Q: What does PBEsol on rescaled r2SCAN geometries give for the complex of two phosphorus atoms replacing two copper atoms in copper (Cu) [Fm3̄m, No. 225] (108-site cell, d_pair = 3.71 Å, site-to-site distance 3.57 Å, 4 host neighbors in common) (remark: the same calculation in r2SCAN missed its lab check on indium's pairs in Cu and Ag)?
A: The binding energy E_b (positive values indicate an attractive interaction) is 0.004 eV.